Calculated properties

pair of neutral Zr and Sn atoms in vacuum, lowest electronic state found, relative to the separate atoms by scalar-relativistic PBE0 (remark: not checked against measurements) -> interaction energy (1.3 Å apart) 70.45 eV, interaction energy (1.4 Å apart) 47.60 eV, interaction energy (1.5 Å apart) 31.90 eV, interaction energy (1.6 Å apart) 21.02 eV, interaction energy (1.8 Å apart) 8.584 eV, interaction energy (2 Å apart) 2.342 eV
an isolated pair of neutral H and Lu atoms, lowest electronic state found, relative to the separate atoms by scalar-relativistic r²SCAN (remark: not checked against measurements) -> interaction energy (1.3 Å apart) 0.160 eV, interaction energy (1.4 Å apart) -1.131 eV, interaction energy (1.5 Å apart) -1.994 eV
pair of neutral K and Lu atoms in vacuum, lowest electronic state found, relative to the separate atoms by scalar-relativistic Hartree-Fock (remark: not checked against measurements) -> interaction energy (0.3 Å apart) 7809.3 eV, interaction energy (0.35 Å apart) 5201.5 eV, interaction energy (0.4 Å apart) 3586.5 eV, interaction energy (0.45 Å apart) 2509.8 eV, interaction energy (0.5 Å apart) 1788.6 eV, interaction energy (0.6 Å apart) 976.9 eV
pair of neutral Ag and Sb atoms in vacuum, lowest electronic state found, relative to the separate atoms by scalar-relativistic r²SCAN (remark: not checked against measurements) -> interaction energy (1.4 Å apart) 46.31 eV, interaction energy (1.5 Å apart) 29.29 eV, interaction energy (1.6 Å apart) 18.27 eV, interaction energy (1.8 Å apart) 6.394 eV, interaction energy (2 Å apart) 1.300 eV, interaction energy (2.2 Å apart) -0.817 eV
pair of neutral C and Pt atoms in vacuum, lowest electronic state found, relative to the separate atoms by scalar-relativistic r²SCAN (remark: not checked against measurements) -> interaction energy (0.5 Å apart) 722.9 eV, interaction energy (0.6 Å apart) 403.6 eV, interaction energy (0.7 Å apart) 226.6 eV
an isolated pair of neutral Al and Sc atoms, lowest electronic state found, relative to the separate atoms by scalar-relativistic MP2 (remark: not checked against measurements) -> interaction energy (0.45 Å apart) 858.4 eV, interaction energy (0.5 Å apart) 633.3 eV, interaction energy (0.6 Å apart) 372.5 eV, interaction energy (0.7 Å apart) 239.8 eV, interaction energy (0.8 Å apart) 164.7 eV, interaction energy (0.9 Å apart) 113.5 eV
an isolated pair of neutral Na and Ti atoms, lowest electronic state found, relative to the separate atoms by scalar-relativistic LDA (remark: not checked against measurements) -> interaction energy (2.6 Å apart) -0.936 eV
an isolated pair of neutral N and Pb atoms, lowest electronic state found, relative to the separate atoms by scalar-relativistic MP2 (remark: not checked against measurements) -> interaction energy (0.3 Å apart) 3670.5 eV, interaction energy (0.35 Å apart) 2478.9 eV, interaction energy (0.4 Å apart) 1739.9 eV, interaction energy (0.45 Å apart) 1257.9 eV, interaction energy (0.5 Å apart) 926.7 eV, interaction energy (0.6 Å apart) 519.6 eV
pair of neutral Cu and Hg atoms in vacuum, lowest electronic state found, relative to the separate atoms by scalar-relativistic r²SCAN (remark: not checked against measurements) -> interaction energy (0.35 Å apart) 8123.1 eV, interaction energy (0.4 Å apart) 5543.7 eV, interaction energy (0.45 Å apart) 3914.5 eV, interaction energy (0.5 Å apart) 2818.2 eV, interaction energy (0.6 Å apart) 1485.9 eV, interaction energy (0.7 Å apart) 820.9 eV
pair of neutral Al and Fe atoms in vacuum, lowest electronic state found, relative to the separate atoms by scalar-relativistic ωB97M-V (remark: not checked against measurements) -> interaction energy (0.15 Å apart) 11429.7 eV, interaction energy (0.2 Å apart) 6530.5 eV, interaction energy (0.25 Å apart) 4158.6 eV, interaction energy (0.3 Å apart) 2763.1 eV, interaction energy (0.35 Å apart) 1860.5 eV, interaction energy (0.4 Å apart) 1292.8 eV
an isolated pair of neutral F and Ni atoms, lowest electronic state found, relative to the separate atoms by scalar-relativistic MP2 (remark: not checked against measurements) -> interaction energy (0.9 Å apart) 49.97 eV, interaction energy (1 Å apart) 28.00 eV, interaction energy (1.1 Å apart) 14.64 eV, interaction energy (1.2 Å apart) 5.770 eV, interaction energy (1.3 Å apart) 0.534 eV, interaction energy (1.4 Å apart) -2.427 eV
an isolated pair of neutral Ti and Sb atoms, lowest electronic state found, relative to the separate atoms by scalar-relativistic MP2 (remark: not checked against measurements) -> interaction energy (1.3 Å apart) 49.51 eV, interaction energy (1.4 Å apart) 32.88 eV, interaction energy (1.6 Å apart) 14.08 eV, interaction energy (2.4 Å apart) -0.822 eV
pair of neutral Pt and Hg atoms in vacuum, lowest electronic state found, relative to the separate atoms by scalar-relativistic PBE0 (remark: not checked against measurements; lacks spin-orbit coupling, which matters here) -> interaction energy (1.2 Å apart) 150.3 eV, interaction energy (1.3 Å apart) 97.78 eV, interaction energy (1.4 Å apart) 63.31 eV, interaction energy (1.5 Å apart) 40.77 eV, interaction energy (1.6 Å apart) 25.95 eV, interaction energy (1.8 Å apart) 9.742 eV
pair of neutral He and Ta atoms in vacuum, lowest electronic state found, relative to the separate atoms by scalar-relativistic Hartree-Fock (remark: not checked against measurements) -> interaction energy (0.1 Å apart) 9051.2 eV, interaction energy (0.125 Å apart) 6194.7 eV, interaction energy (0.15 Å apart) 4436.0 eV, interaction energy (0.2 Å apart) 2462.1 eV, interaction energy (0.25 Å apart) 1488.9 eV, interaction energy (0.3 Å apart) 968.4 eV
pair of neutral Mo and Ba atoms in vacuum, lowest electronic state found, relative to the separate atoms by scalar-relativistic r²SCAN (remark: not checked against measurements) -> interaction energy (0.35 Å apart) 8792.4 eV, interaction energy (0.4 Å apart) 6058.8 eV, interaction energy (0.45 Å apart) 4366.1 eV, interaction energy (0.5 Å apart) 3239.4 eV, interaction energy (0.6 Å apart) 1847.1 eV, interaction energy (0.7 Å apart) 1069.2 eV
pair of neutral Cs and Ta atoms in vacuum, lowest electronic state found, relative to the separate atoms by scalar-relativistic ωB97M-V (remark: not checked against measurements) -> interaction energy (0.9 Å apart) 493.2 eV, interaction energy (1 Å apart) 318.0 eV, interaction energy (1.1 Å apart) 208.9 eV